DFT results

Crystal  Case  Method  Remark  Electric quadrupole coupling constant C_Q of the O-17 nucleus [MHz]  ηQ
low-density amorphous structure of InGaZnO₄ at 5.53 grams per cubic centimetre  O atom (bonded to 1 In and 2 Ga; 3.32 Å from the defect) at interstitial H (charge +1; as a hydroxyl; nearest metals Ga at 2.3 Å, In at 2.8 Å, In at 2.9 Å, In at 3.2 Å and In at 3.3 Å)  r²SCAN  such values missed their lab check; a learned potential made the glass  4.63  0.44